HfO2 (space group Pca21), N on O's site next to interstitial H, charge +1, spin 1/2, on the O site with 3 Hf at a mean 2.10 Å, about C1 symmetry, nucleus: N with 1 H at 1.02 Å and 3 Hf at 2.13 to 2.49 Å, part of the defect and with the most spin; DFT-HSE06 (remark: this charge is never the stable one; the electron may be partly the host's own); isotropic ¹⁴N hyperfine coupling a 18.1 MHz; axial ¹⁴N hyperfine coupling b (A∥ = a + 2b) 32.7 MHz; net spin on the atom (in its Voronoi cell) 0.630 electrons; net s spin on the atom (in its PAW sphere) 0.015 electrons; net p spin on the atom (in its PAW sphere) 0.445 electrons
cubic rocksalt (B1) ZnO doped with aluminum on 4.17% of the cation sites, charge-balanced by vacancies on 2.08% of the cation sites, zero pressure, one Zn45Al2O48 SQS; r2SCAN+rVV10; lattice constant a 4.242 Å
amorphous In-Zn oxide (In:Zn = 5:1), In atom (bonded to 6 O at 2.10 to 2.47 Å), defect-free, quenched sample 7; DFT-r2SCAN (remark: such values missed their lab check, which had only other elements; a learned potential made the glass); quadrupole coupling C_Q of ¹¹⁵In 160 MHz; field-gradient asymmetry η 0.17
Si(100)-(2×1):F with one F per dimer Si atom, one impact of a neutral 50 eV Ar atom, 75° from the surface normal, b = 1.24 Å from F (1.5 Å above the top) and b = 0.74 Å from F (1.5 Å above the top), T_slab = 0 K, depth below the uppermost host atom, negative above; r2SCAN molecular dynamics (remark: one trajectory, not a mean); distance from the projectile to its nearest atom (at 98.2 fs) 3.40 Å
non-crystalline In-Ga oxide of metal composition In:Ga = 1:2, metal with a share of the trapped electrons at an O vacancy (charge 0); LAK on r2SCAN geometries (remark: such values missed their lab check; a learned potential made the glass; some sites may ionize in a larger cell; some sites include a lasting rearrangement of the glass); size of the quadrupole coupling C_Q of ⁷¹Ga (mean over 38 sites where that is Ga) 21.6 MHz; size of the quadrupole coupling C_Q of ⁷¹Ga (lowest of 38 sites where that is Ga) 6.6 MHz; size of the quadrupole coupling C_Q of ⁷¹Ga (highest of 38 sites where that is Ga) 36.7 MHz; scatter (1σ) of the size of the quadrupole coupling C_Q of ⁷¹Ga (over 38 sites where that is Ga) 7.5 MHz; size of the quadrupole coupling C_Q of ⁷¹Ga (mean over the 32 sites where it's bonded to 3 O) 22.8 MHz; size of the quadrupole coupling C_Q of ⁷¹Ga (mean over the 6 sites where it's bonded to 4 O) 15.5 MHz
reactant complex of the gas-phase ligand exchange Ru(acac)2(CO)2 + AlH3 → RuH(acac)(CO)2 + AlH2(acac), singlet; acac: acetylacetonate; ωB97X-D3(BJ); Al-O distance (bond that the reaction forms) 1.95 Å; Al-O Mayer bond order (bond that the reaction forms) 0.45
α-TeO2 (space group P41212, #92), substitutional potassium on the tellurium site (KTe); G₀W₀@r2SCAN + r2SCAN relaxation energies (remark: the host's gap may be too narrow; the carriers probably lie mostly on the host's atoms; not converged with the cell's size; not checked against measurements); transition level above valence band (-1/-3) 1.72 eV
the aqueous cleavage of the Si-N bond of Si(NH2)F2-N(SiH3)2 (a cluster model of silicon nitride) by two HF, 3 further explicit waters, etchant at 1 mol/L, its parts already together, associative path; r2SCAN-D4/SMD//B3LYP-D4 (remark: this method missed its lab check; rough, as its top isn't a saddle; ωB97M-V's Si-N barriers are far below those from measured etch rates); Gibbs energy barrier at 25 °C (largest rise from the reactants or any minimum reached first) 32.9 kJ/mol; log10 of the Eyring rate per bond in s⁻¹ (25 °C, 1 mol/L of preassociated etchant) 7.0
fluorinated anatase TiO2(101), with 5.2 terminal F and 5.2 bridging F per nm², C atom (bonded to H, N and C; one of 2 alike) of intact adsorbed pyridine, coverage 0.86 per nm²; PBEsol ΔSCF on r2SCAN+rVV10 geometries (remark: its lab check passed, but had no case like this); core-level C 1s binding energy (from the vacuum level of the adsorbate-free surface, calibrated to one measured line) 292.06 eV
SiH3F/HfSi(210) (Si termination, lattice parameters b < c < a); rev-vdW-DF2 (remark: this method missed its lab check); adsorption energy (negative if bound) -1.41 eV; formation energy (against HF(g), SiH4(g) and H2(g)) -2.51 eV
isolated Au adatom on Mo(110) under 3% biaxial tensile strain; transition-state theory on r2SCAN+rVV10 (remark: not checked against measurements); rate per path of hopping in the easiest direction (25 °C) 1.2e+08 s⁻¹; rate per path of hopping in the easiest direction (100 °C) 7.1e+08 s⁻¹; rate per path of hopping in the easiest direction (250 °C) 5.4e+09 s⁻¹; rate per path of hopping in the easiest direction (400 °C) 1.7e+10 s⁻¹
sinoite (Si2N2O), carbon–phosphorus complex (CN–PSi), charge -1, spin 1/2, about C1 symmetry, nucleus: N with 2 Si at 1.68 to 1.70 Å and 1 P at 1.86 Å, 1.86 Å from the atom with the most spin; DFT-HSE06 (remark: this charge is never the stable one); principal ¹⁴N hyperfine value (smallest in size) 72.3 MHz; principal ¹⁴N hyperfine value (middle in size) 72.6 MHz; principal ¹⁴N hyperfine value (largest in size) 98.9 MHz; core-polarization part of the isotropic ¹⁴N hyperfine coupling -7.53 MHz
first intermediate formed when HF2⁻ cleaves the Si-N bond of Si(OH)3-NHSiH3 (a silicon nitride model cluster) in water, 2 further explicit waters, etchant at 1 mol/L, associative path; at this point: adduct; B3LYP-D4/C-PCM; Si-N distance (bond to the leaving group) 1.737 Å; Si-F distance (new bond) 1.769 Å; angle between the new bond and the bond to the leaving group 88 degrees
RhH(PF3)4 + HCl → RhCl(PF3)4 + H2 protolysis transition state in the gas phase, via the spin-singlet route; ωB97X-D3(BJ); Rh-H distance (breaking bond) 1.77 Å; Rh-H Mayer bond order (breaking bond) 0.46; H-Cl distance (breaking bond) 1.79 Å; H-Cl Mayer bond order (breaking bond) 0.27; Rh-Cl distance (forming bond) 3.28 Å; Rh-Cl Mayer bond order (forming bond) 0.14
a single Co adatom on two layers of pseudomorphic Pt on Ru(0001); r2SCAN+rVV10 (remark: the added element's arrangement is assumed); distance to the nearest Pt atom (at the easiest hop's saddle) 2.38 Å; height above the clean surface's outermost atom (at the easiest hop's saddle) 1.89 Å; Bader charge (at the easiest hop's saddle) 0.68 e; magnitude of its Hirshfeld spin moment (at the easiest hop's saddle) 2.47 μB
non-crystalline In-Ga oxide of metal composition In:Ga = 1:5, O atom (bonded to 1 In and 2 Ga; 3.63 Å from the defect) at interstitial H (charge -1; as a hydroxyl; nearest metals Ga at 2.6 Å, In at 2.7 Å, Ga at 2.8 Å, Ga at 2.9 Å and Ga at 3.2 Å); DFT-r2SCAN (remark: such values missed their lab check; a learned potential made the glass; metals trap two of the electrons, and in HSE06 such forms are almost never as stable as charge +1; includes a lasting rearrangement of the glass); quadrupole coupling C_Q of ¹⁷O 5.57 MHz; field-gradient asymmetry η 0.16
amorphous Ga-Zn oxide (Ga:Zn = 5:1), Ga atom (neighbours O at 1.88, 1.95, 2.03 and 2.11 Å; H at 1.55 Å; nearest metal Ga at 3.03 Å; 1.55 Å from the defect) at interstitial H (charge -1; as H on metal; nearest metals Ga at 1.6 Å, Ga at 2.7 Å, Ga at 3.2 Å, Ga at 3.2 Å and Zn at 3.4 Å); r2SCAN ΔSCF (remark: not checked against measurements; a learned potential made the glass; usually not the lowest form at this charge; includes a lasting rearrangement of the glass; without the cell's charged background, about 0.2 eV higher per unit of positive charge); core-level Ga 2p binding-energy shift (relative to its element's mean in the defect-free film) -0.61 eV
polar orthorhombic HfO2 (space group 29) with cation-site Sr at 6.25% and compensating O vacancies on 3.12% of the O sublattice, (111) film, -2% biaxial strain, Hf30Sr2O62 SQS cell, homogeneous polarization switching via Pbcm with O crossing the cation planes; DFT (LDA) (remark: the same calculation in r2SCAN+rVV10 missed its lab check; real films switch at far lower fields); intrinsic coercive field from the path's steepest slope (forward) 16.5 MV/cm; intrinsic coercive field from the path's steepest slope (backward) 19.4 MV/cm
substitutional tin (Sn_In) near the interface in an amorphous HfO2-on-In3GaZn2O8 stack, both layers amorphous, 4.0 Å into the amorphous In3GaZn2O8 from interface 2, at a site bonded to 5 O, Fermi level at the VBM of amorphous In3GaZn2O8, against grey Sn and tetragonal In; HISS (remark: one site in one model; a hybrid's energy for a metal is a doubtful reference; not checked against measurements); formation energy (charge +1) -2.51 eV
free-standing (001) slab of monoclinic (P21/c) ZrO2 with 6 cation layers, 1 Al (on Zr) + 1 H (interstitial) per 54 Å² 2×1 cell, clean faces, dopants at the film centre; one-shot HSE06 on r2SCAN+rVV10 orbitals and geometries (remark: not checked against measurements; the k-mesh can miss a band edge); ionisation energy (face with the higher vacuum level) 8.94 eV; ionisation energy (face with the lower vacuum level) 8.87 eV; electron affinity (face with the higher vacuum level) 3.48 eV; electron affinity (face with the lower vacuum level) 3.41 eV; theoretical band gap (counting any surface states) 5.46 eV
platinum solute at the Σ11[1-10](113) symmetrical tilt grain boundary in face-centered cubic copper, one segregated atom for every 0.85 nm² of boundary; DFT-r2SCAN (remark: this method missed its lab check); segregation energy from a substitutional site in bulk Cu (negative if bound) (most stable site) -0.14 eV
Al-Sc compound Al3Sc (space group Pm-3m, #221), L12 phase, triaxial (hydrostatic) tensile loading; DFT-r2SCAN; hydrostatic tensile stress (at 0.8% mean linear strain) 2.15 GPa; hydrostatic tensile stress (at 2% mean linear strain) 4.97 GPa; hydrostatic tensile stress (at 4% mean linear strain) 8.73 GPa; hydrostatic tensile stress (at 6% mean linear strain) 11.5 GPa; hydrostatic tensile stress (at 8% mean linear strain) 13.4 GPa; hydrostatic tensile stress (at 10% mean linear strain) 14.6 GPa
Ta(110) (clean surface), F atom (bonded to C; one of 6 alike) of intact adsorbed hexafluoroacetylacetone (enol), at a coverage of 0.81/nm²; r2SCAN ΔSCF on r2SCAN+rVV10 geometries (remark: not checked against measurements); core-level F 1s binding-energy shift (relative to F bonded to C in gaseous Hhfac, a mean over 6 such atoms, after adding the adsorbate-free surface's work function) -1.88 eV; initial-state part of the F 1s shift (relative to F bonded to C in gaseous Hhfac, a mean over 6 such atoms, after adding the adsorbate-free surface's work function) 0.03 eV; final-state (screening) part of the F 1s shift (relative to F bonded to C in gaseous Hhfac, a mean over 6 such atoms, after adding the adsorbate-free surface's work function) -1.91 eV
SiC (space group P63mc), interstitial He at the single Shockley stacking fault (4,2) on (0001), 6H polytype, Zhdanov numbers counted towards the Si face, charge 0; DFT-r2SCAN (remark: not checked against measurements); segregation energy (on the lowest site near the fault's middle, negative if bound) 0.000 eV
gaseous InCl2(OCH2CF3), name: dichloro(2,2,2-trifluoroethoxo)indium; binary-encounter-Bethe (BEB) theory on G0W0 levels//ωB97X-D3(BJ) (remark: not checked against measurements); electron energy at the peak of the ionization cross section 90 eV
SiO2/Si0.5Ge0.5(001) stack with the Si0.5Ge0.5 coherently strained to silicon, O atom (bonded to 2 Si at 1.62 to 1.64 Å with an angle of 132°; 3.1 Å from the defect's centre; 2.9 Å into the amorphous SiO2 from the interface) at an O vacancy (charge 0; 0.2 Å into the Si0.5Ge0.5 from the interface) in a stack; HSE06 ΔSCF (remark: atoms' shifts narrowly missed their lab check; one small model of the interface; the alloy is an ordered stand-in); core-level O 1s binding-energy shift (relative to the mean line inside the amorphous SiO2 without the defect) -0.15 eV
interstitial S in the subsurface of Al/Ru-terminated RuAl(110), most stable subsurface site within 2.15 Å of the surface, 1.3 S per nm²; rev-vdW-DF2 (remark: metastable, as a structure with a displaced host atom lies over 1 eV lower); height of S above the clean surface's top atoms -2.13 Å; distance from S to the nearest Al 2.09 Å; distance from S to the nearest Ru 2.22 Å; Bader charge of S -1.17 e
perovskite BaTiO3 with 1 Y for Ti and 1 F for O in 8 formula units, lowest arrangement found, stress-free, space group P1, pseudocubic axes a ≤ b ≤ c; DFT (LDA) (remark: not checked against measurements); largest deviation of a cell angle from 90° 0.1 degrees
trisilylamine adsorbed on hydroxylated β-Ga2O3(010), with 5.8 terminal OH and 5.8 bridging OH per nm², adsorbed without dissociation, 0.73/nm²; ωB97M-V//r2SCAN+rVV10 (remark: not checked against measurements); adsorption energy (negative if bound) -0.83 eV
acac adsorbed on Al-terminated Ni2Al3(10-11), acac: acetylacetonate; r2SCAN+rVV10//rev-vdW-DF2 (remark: the same calculation in rev-vdW-DF2 missed its lab check); formation energy (against CH4(g), H2O(g) and H2(g)) 2.57 eV
amorphous phase of In-Ga-Zn-O with 2:1:2 cation stoichiometry, O atom (bonded to 2 In and 1 Ga at 1.84 to 2.25 Å), pristine structure from quench run 5; DFT-r2SCAN (remark: such values missed their lab check; a learned potential made the glass); quadrupole coupling C_Q of ¹⁷O 4.59 MHz; field-gradient asymmetry η 0.20
periclase (MgO), gallium–nitrogen complex (GaMg–NO), most favourable atomic arrangement for each defect charge; DFT-HSE06 (remark: the supercell may bias an open shell's anisotropy; not checked against measurements); slope of the formation energy with tensile biaxial strain in the (001) plane (charge +1, Fermi level at the valence band top, minimum over orientations) -46 meV/%; slope of the formation energy with tensile biaxial strain in the (001) plane (charge +1, Fermi level at the valence band top, maximum over orientations) -23 meV/%; slope of the formation energy with tensile strain under uniaxial stress along [110] (charge +1, Fermi level at the valence band top, minimum over orientations) -55 meV/%; slope of the formation energy with tensile strain under uniaxial stress along [110] (charge +1, Fermi level at the valence band top, maximum over orientations) 12 meV/%